Simulation summary

| Formula | Symmetry | Case | Theory | Result |
|---|---|---|---|---|
| tantalum monoboride (TaB) | Cmcm | - | r²SCAN | surface energy of the lowest termination of the easiest face at the B-rich limit 3.36 J/m²; work function of the lowest termination of the easiest face at the B-rich limit 4.85 eV |
| Sc3AgGa2 | P-3m1 | - | r²SCAN | bulk modulus 87 GPa |
| Mg2O8Te3 | C2/c | - | r²SCAN | calculated band gap 3.9 eV |
| Ruddlesden-Popper Sr3Fe2O6 | I4/mmm | neutral O vacancy, O-rich | r²SCAN+U | formation energy 4.2 eV |